{"compound": "bare RuAl(110) surface", "system": "surface Ru atom (bonded to H, 6 Al and 4 Ru, and to Si of the adsorbate; 0.1 Å above the adsorbate-free surface's top heavy atom; one of 2 alike) beside reacted SiH3(NMe2) (split into C2H7NSi (on Al and Ru) and 2 × H (on Ru)), coverage 1.00 per nm²", "method": "RPBE ΔSCF on r²SCAN+rVV10 geometries", "remark": "its lab check passed, but had no case like this; its calibration, in a metal, may not carry over; other products may be lower", "binding energy Eb of the ruthenium 3d5/2 level with respect to the Fermi energy after calibration to one experimental line [eV]": 278.97}
{"compound": "bare Ru(0001)", "system": "surface Ru atom (bonded to H and 9 Ru, and to Si of the adsorbate; 0.1 Å above the adsorbate-free surface's top heavy atom; one of 3 alike) beside the adsorbed product of the step SiH2* → SiH* + H* (earlier: SiH4 dissociates at its bond to H, then the fragment gives H to the face), coverage 0.99 per nm²", "method": "RPBE ΔSCF on r²SCAN+rVV10 geometries", "remark": "its lab check passed, but had no case like this; one H had left the Si atom beforehand, which the equation doesn't show; the product may have lower forms", "binding energy Eb of the ruthenium 3d5/2 level with respect to the Fermi energy after calibration to one experimental line [eV]": 279.68, "Ru 3d5/2 CLS relative to the substrate component [eV]": -0.32}